We ran PET-OMAD-S (machine-learned potential) on Sc2InAlN4 (space group P4/mmm) and found that its isotropic shear modulus μ (Hill approximation) is 129.9 GPa, its E_VRH is 318.5 GPa, its second-order elastic constant C11 is 409.0 GPa, its second-order elastic constant C12 is 81.68 GPa, its second-order elastic constant C13 is 116.6 GPa and its second-order elastic constant C33 is 304.7 GPa.

We ran EAM (force field) on FeCo2Ni (space group P2/m) and found that its isotropic shear modulus μ (Hill approximation) is 58.67 GPa, its E_VRH is 157.3 GPa, its ν (Hill average) is 0.340, its aggregate compressional wave velocity V_P is 5.294 km s⁻¹, its S-wave velocity of the polycrystalline material is 2.604 km s⁻¹ and its Debye temperature derived from elastic moduli is 389.7 K.

We ran GFN1-xTB (tight binding) on Pb3SnSeTe3 (space group P4/mmm) and found that its isotropic shear modulus μ (Hill approximation) is 47.02 GPa, its E_VRH is 121.6 GPa, its second-order elastic constant C11 is 165.8 GPa, its second-order elastic constant C12 is 146.2 GPa, its second-order elastic constant C13 is -13.93 GPa and its second-order elastic constant C33 is 314.1 GPa.

We ran PET-OMAD-S (machine-learned potential) on InGaAlAs3 (space group Imm2) and found that its isotropic shear modulus μ (Hill approximation) is 30.48 GPa and its E_VRH is 78.39 GPa.

When rhombohedral Zn4CdTe5 (space group R3m) is calculated with Stillinger-Weber (force field), the isotropic shear modulus μ (Hill approximation) is 20.39 GPa, the E_VRH is 53.88 GPa, the second-order elastic constant C11 is 83.05 GPa, the second-order elastic constant C12 is 37.82 GPa, the second-order elastic constant C13 is 33.38 GPa and the second-order elastic constant C33 is 77.47 GPa.

We ran MACE-MPA-0 (machine-learned potential) on trigonal CdAs2O6 (cadmium metaarsenate) (space group P-31m) and found that its isotropic shear modulus μ (Hill approximation) is 59.96 GPa, its E_VRH is 156.3 GPa, its second-order elastic constant C11 is 289.9 GPa, its second-order elastic constant C12 is 129.3 GPa, its second-order elastic constant C13 is 63.30 GPa and its second-order elastic constant C33 is 168.9 GPa.

We ran PET-OMAD-S (machine-learned potential) on YIn3N4 (space group Pm-3m) and found that its isotropic shear modulus μ (Hill approximation) is 100.2 GPa, its E_VRH is 248.3 GPa, its second-order elastic constant C11 is 277.9 GPa, its second-order elastic constant C12 is 98.98 GPa and its second-order elastic constant C44 is 108.1 GPa.

We ran Stillinger-Weber (force field) on trigonal Zn2SeTe (space group P3m1) and found that its isotropic shear modulus μ (Hill approximation) is 32.75 GPa, its E_VRH is 86.22 GPa, its second-order elastic constant C11 is 132.6 GPa, its second-order elastic constant C12 is 63.39 GPa, its second-order elastic constant C13 is 49.18 GPa and its second-order elastic constant C33 is 118.8 GPa.